Calculated properties

Q: What does HSE06 on r²SCAN geometries give for a recoil event initiated on the nitrogen sublattice of Si3N4 (β-Si3N4 structure, on a threefold axis, bonded to 3 Si, 182-atom cell at 0 K, kicked along [-0.81 1 -0.19 -0.42], 18° from pointing at a bonded neighbour, on a line that passes 0.6 Å from the Si atom 1.6 Å ahead, one trajectory after a recoil of 32.6 eV) (remark: not checked against measurements)?
A: The energy stored in the relaxed damage is 9.49 eV.

Q: What does PBEsol on r²SCAN geometries give for a recoil event initiated on the aluminum sublattice of Al2O3 (corundum-type, 6-fold O coordination, 190-atom cell, T = 0 K, single 88.7 eV recoil event along [1 -0.1 -0.9 0.02], 42° from the vector to a bonded neighbor, aimed to pass 0.5 Å from the Al atom 2.8 Å ahead) (remark: not checked against measurements)?
A: The energy stored in the relaxed damage is 7.32 eV.

Q: What does HSE06 on r²SCAN geometries give for a recoil event initiated on the silicon sublattice of cubic SiGe [F-43m] (11.9 eV transferred to an atom coordinated to 4 Ge, single event, 144 atoms per cell, 0 K, initial momentum along [0.27 -0.77 1], 48° off the direction to a bonded atom, Si lying 3.8 Å downrange at a lateral offset of 1.0 Å) (remark: not checked against measurements)?
A: The energy stored in the relaxed damage is 7.22 eV.